Calculated properties

According to r2SCAN+U, CsPuSnI₆ in No. 149 has a sizes of spin moments (with spin-orbit coupling, Pu) of 4.76 μB and a net spin moment (with spin-orbit coupling) of 4.86 μB per formula unit.
At the r2SCAN+rVV10 level, Cs₂YNpS₄ in No. 10 shows a sizes of spin moments (with spin-orbit coupling, Np) of 3.47 μB.
At the r2SCAN+U level, Fr₂AgPuBr₆ in No. 225 shows a sizes of spin moments (with spin-orbit coupling, Pu) of 4.63 μB and a net spin moment (with spin-orbit coupling) of 4.85 μB per formula unit.
According to r2SCAN meta-GGA, MnCm₆Si₂S₁₄ in No. 143 has a sizes of spin moments (with spin-orbit coupling, Mn) of 4.25 μB and a sizes of spin moments (with spin-orbit coupling, Cm) of 6.54 μB.
At the r2SCAN+rVV10 level, RbBe₂NpCl₈ in No. 148 shows a sizes of spin moments (with spin-orbit coupling, Np) of 3.57 μB and a net spin moment (with spin-orbit coupling) of 3.88 μB per formula unit.
According to r2SCAN meta-GGA, KCm(NH₂)₄ in No. 15 has a sizes of spin moments (with spin-orbit coupling, Cm) of 6.28 μB.
According to r2SCAN+rVV10, Ba₂YNpS₆ in No. 14 has a sizes of spin moments (with spin-orbit coupling, Np) of 2.12 μB.
At the r2SCAN+rVV10 level, RuI₂Cl₂ in No. 65 shows a sizes of spin moments (with spin-orbit coupling, Ru) of 0.60 μB and a net spin moment (with spin-orbit coupling) of 0.78 μB per formula unit.